Computed values

At the r2SCAN level, Mn8Ge (I4/mmm) shows a V/N of 10.8 Å³/atom.
At the PBEsol level, Sr2Si2S5O (I4/mmm) shows a V/N of 18.0 Å³/atom.
According to PBEsol, BaMgPH (P3m1) has a V/N of 20.2 Å³/atom.
At the PBEsol level, YVN2 (P6_3/mmc) shows a V/N of 10.9 Å³/atom.
At the HSE06 level, Ca3V2O8 (C2/m) shows a V/N of 13.1 Å³/atom.
At the HSEsol level, Fe4CoIr7 (Cmmm) (remark: not the ground state) shows a V/N of 13.4 Å³/atom.
At the r2SCAN level, ZrTi2TaGe2 (P4mm) shows a V/N of 17.1 Å³/atom.
According to r2SCAN+D3(BJ), ordered Bi2Se0.5Te2.5 (P2/m) has a V/N of 34.0 Å³/atom.